Formula & Symmetry & Case & Functional & Remark & Result \\
\hline
zinc-blende indium phosphide & No. 216 & pair made of In-site Si and P-site O (Si$_{In}$–O$_{P}$), global-minimum configuration found for each charge state & HSE06 & - & V$_{rel}$ (q = 0) -33.2 Å3; lower bound over defect orientations of the formation energy change per unit tensile biaxial strain in the (001) plane, defect charge 0 62 meV/%; maximum dE_f/dε over defect orientations for biaxial tensile strain in the (001) plane, charge state 0 277 meV/%; strain sensitivity of the defect formation energy under [110] uniaxial tensile stress, signed minimum over orientations (q = 0) -3 meV/%; rate of change of the formation energy with uniaxial-stress tensile strain along [110], q = 0, highest value over orientations 158 meV/% \\
quartz (silica) & No. 154 & pair made of Si-site Hf and Si-site As (Hf$_{Si}$–As$_{Si}$), global-minimum configuration found for each charge state & DD-r²SCAN & not checked against measurements & relaxation volume of the defect with charge +1, electron chemical potential at the VBM 17.3 Å3; relaxation volume for q = +1, E$_{F}$ at the CBM 37.9 Å3; change in formation energy per unit tensile biaxial strain in the (001) plane for charge state +1 with the Fermi level at the valence band maximum -63 meV/%; strain sensitivity of the defect formation energy under [100] uniaxial tensile stress, signed minimum over orientations (q = +1, Fermi level at VBM) -67 meV/%; strain coefficient of the formation energy (tension positive) for uniaxial loading along [100] with free lateral relaxation, most positive over orientations, charge +1, Fermi level at E$_{V}$ 45 meV/% \\
sinoite (disilicon dinitride oxide) & - & S interstitial (S$_{i}$), in the most stable geometry along its diffusion pathway & HSE06 & not checked against measurements & relaxation volume of the defect with charge -2, electron chemical potential at the VBM 14.4 Å3; relaxation volume for q = -2, E$_{F}$ at the CBM -4.1 Å3 \\
BN (boron nitride) & No. 216 & Si interstitial (Si$_{i}$), in the most stable geometry along its diffusion pathway & r2SCAN & a rival form or path lies close; not checked against measurements & relaxation volume of the defect with charge +2, electron chemical potential at the VBM 18.6 Å3; relaxation volume for q = +2, E$_{F}$ at the CBM 19.6 Å3 \\
beta-gallium(III) oxide & - & pair made of a vacant Ga site and Ga-site Zr (Va$_{Ga}$–Zr$_{Ga}$), global-minimum configuration found for each charge state & DD-r²SCAN & not checked against measurements & relaxation volume of the defect with charge -2, electron chemical potential at the VBM 9.4 Å3; relaxation volume for q = -2, E$_{F}$ at the CBM -5.0 Å3; change in formation energy per unit tensile biaxial strain in the (001) plane for charge state -2 with the Fermi level at the valence band maximum -90 meV/%; strain derivative of the defect formation energy under uniaxial tension along [100], charge state -2, Fermi level at the VBM -92 meV/% \\
monoclinic hafnia & - & pair made of the F interstitial and Hf-site Nb (F$_{i}$–Nb$_{Hf}$), global-minimum configuration found for each charge state & HSE06 & not checked against measurements & V$_{rel}$ (q = 0) -0.9 Å3; biaxial strain coefficient of the formation energy, (001) plane, tensile strain positive, charge state q = 0 77 meV/%; ∂E$_{form}$/∂ε for [100] uniaxial loading with free lateral relaxation, tensile strain positive, charge 0 42 meV/% \\
zinc-blende gallium arsenide & - & pair made of As-site Te and a Ga-on-As antisite defect (Te$_{As}$–Ga$_{As}$), global-minimum configuration found for each charge state & r2SCAN & - & V$_{rel}$ (q = 0) 17.0 Å3; lower bound over defect orientations of the formation energy change per unit tensile biaxial strain in the (001) plane, defect charge 0 -96 meV/%; maximum dE_f/dε over defect orientations for biaxial tensile strain in the (001) plane, charge state 0 -71 meV/%; strain sensitivity of the defect formation energy under [110] uniaxial tensile stress, signed minimum over orientations (q = 0) -63 meV/%; rate of change of the formation energy with uniaxial-stress tensile strain along [110], q = 0, highest value over orientations -7 meV/% \\
hexagonal lanthana & - & pair made of a vacant O site and La-site Hf (Va$_{O}$–Hf$_{La}$), global-minimum configuration found for each charge state & DD-r²SCAN & not checked against measurements & relaxation volume of the defect with charge +3, electron chemical potential at the VBM -4.0 Å3; relaxation volume for q = +3, E$_{F}$ at the CBM -2.5 Å3; change in formation energy per unit tensile biaxial strain in the (001) plane for charge state +3 with the Fermi level at the valence band maximum 197 meV/%; strain sensitivity of the defect formation energy under [100] uniaxial tensile stress, signed minimum over orientations (q = +3, Fermi level at VBM) 37 meV/%; strain coefficient of the formation energy (tension positive) for uniaxial loading along [100] with free lateral relaxation, most positive over orientations, charge +3, Fermi level at E$_{V}$ 39 meV/% \\
4H-silicon carbide & - & pair made of Si-site Mg and C-site Cl (Mg$_{Si}$–Cl$_{C}$), global-minimum configuration found for each charge state & HSE06 & not checked against measurements & relaxation volume of the defect with charge -1, electron chemical potential at the VBM 17.8 Å3; relaxation volume for q = -1, E$_{F}$ at the CBM 17.5 Å3; change in formation energy per unit tensile biaxial strain in the (001) plane for charge state -1 with the Fermi level at the valence band maximum -443 meV/%; strain sensitivity of the defect formation energy under [100] uniaxial tensile stress, signed minimum over orientations (q = -1, Fermi level at VBM) -232 meV/%; strain coefficient of the formation energy (tension positive) for uniaxial loading along [100] with free lateral relaxation, most positive over orientations, charge -1, Fermi level at E$_{V}$ -134 meV/% \\
monoclinic ZrO2 & P21/c & Ca on Zr's site next to a vacancy of O, in its lowest form at each charge & r2SCAN & not checked against measurements & relaxation volume of the defect with charge -1, electron chemical potential at the VBM 6.6 Å3; relaxation volume for q = -1, E$_{F}$ at the CBM 6.5 Å3 \\
beta-silicon nitride & - & pair made of Si-site Hf and Si-site Hf (Hf$_{Si}$–Hf$_{Si}$), global-minimum configuration found for each charge state & HSE06 & not checked against measurements & relaxation volume of the defect with charge -2, electron chemical potential at the VBM 24.0 Å3; relaxation volume for q = -2, E$_{F}$ at the CBM 19.6 Å3; change in formation energy per unit tensile biaxial strain in the (001) plane for charge state -2 with the Fermi level at the valence band maximum -460 meV/%; strain sensitivity of the defect formation energy under [100] uniaxial tensile stress, signed minimum over orientations (q = -2, Fermi level at VBM) -192 meV/%; strain coefficient of the formation energy (tension positive) for uniaxial loading along [100] with free lateral relaxation, most positive over orientations, charge -2, Fermi level at E$_{V}$ -39 meV/% \\
rutile germania & - & Ge-site Hg (Hg$_{Ge}$), global-minimum configuration found for each charge state & DD-r²SCAN & not checked against measurements & V$_{rel}$ (q = 0) 11.0 Å3 \\